Calculated properties

compound & symmetry & case & functional & remark & result \\
\hline
Pd$_3$AuSn$_2$ & #164 & - & hybrid DFT (HSE06) & - & density of states N(E) averaged over approximately E$_F$ ± 0.2 eV 0.256 states/eV per atom \\
MgZrNi$_2$ & #38 & - & HSEsol+SOC & - & density of states N(E) averaged over approximately E$_F$ ± 0.2 eV 0.557 states/eV per atom \\
Zr$_4$SiC$_2$P & #187 & - & DFT-LDA & - & density of states N(E) averaged over approximately E$_F$ ± 0.2 eV 0.359 states/eV per atom \\
Co$_3$CuAl$_4$ & #123 & - & LAK & - & density of states N(E) averaged over approximately E$_F$ ± 0.2 eV 0.347 states/eV per atom \\
Hf3TiPd2 & P4mm & -2.4% biaxial strain in the (001) plane, other dimensions held & DFT (PBEsol) & - & density of states N(E) averaged over approximately E$_F$ ± 0.2 eV 0.647 states/eV per atom; energy relative to the unstrained structure 22.26 meV per atom; ⟨σ$_∥$⟩ (tension positive) -8.737 GPa \\
Sr$_2$RhAl & #160 & - & hybrid DFT (HSE06) & - & density of states N(E) averaged over approximately E$_F$ ± 0.2 eV 0.502 states/eV per atom; average Fermi velocity 5.084 10⁵ m/s \\
ordered Ba$_{1.5}$Sr$_{0.5}$N$_2$I & #1 & - & r²SCAN+rVV10 & - & density of states N(E) averaged over approximately E$_F$ ± 0.2 eV 0.456 states/eV per atom \\
orthorhombic Pt4VMnHf2 & Cmmm & in the Mo2MnVPt4 lattice & DFT-LDA & - & density of states N(E) averaged over approximately E$_F$ ± 0.2 eV 0.781 states/eV per atom; spin polarization near the Fermi level -14.84 %; largest atomic spin magnetic moment 2.742 Bohr magnetons \\
EuNiGe3 & I4mm & - & N12 & - & density of states N(E) averaged over approximately E$_F$ ± 0.2 eV 0.483 states/eV per atom; spin polarization near the Fermi level 34.16 %; largest atomic spin magnetic moment 6.556 Bohr magnetons \\
LiBa$_2$TiO$_6$ & #225 & same cell size and shape as LiBa$_2$RuO$_6$ & DFT (r2SCAN) & doubtful: two programs disagree under PBEsol & density of states N(E) averaged over approximately E$_F$ ± 0.2 eV 0.652 states/eV per atom; largest atomic spin magnetic moment 0.515 Bohr magnetons \\
LiBC & #187 & - & PBEsol+D3(BJ) & - & density of states N(E) averaged over approximately E$_F$ ± 0.2 eV 0.046 states/eV per atom \\
bcc Nb & - & (001) plane strained biaxially by -2% & MS2 & - & density of states N(E) averaged over approximately E$_F$ ± 0.2 eV 1.526 states/eV per atom; average Fermi velocity 5.507 10⁵ m/s \\
Ti$_5$Pd & #65 & - & MS-PBEl & - & density of states N(E) averaged over approximately E$_F$ ± 0.2 eV 1.251 states/eV per atom \\
MoSi2-type Au$_2$Al & - & (001) plane strained biaxially by +0.5% & hybrid DFT (HSE06) & - & density of states N(E) averaged over approximately E$_F$ ± 0.2 eV 0.212 states/eV per atom; average Fermi velocity 12.96 10⁵ m/s; energy relative to the unstrained structure 0.486 meV per atom; ⟨σ$_∥$⟩ (tension positive) 0.852 GPa \\
Ru$_3$Al$_5$ & #107 & - & hybrid DFT (HSE06) & - & density of states N(E) averaged over approximately E$_F$ ± 0.2 eV 0.230 states/eV per atom \\
CoGaAl$_2$ & #63 & - & DFT-LDA & - & density of states N(E) averaged over approximately E$_F$ ± 0.2 eV 0.359 states/eV per atom \\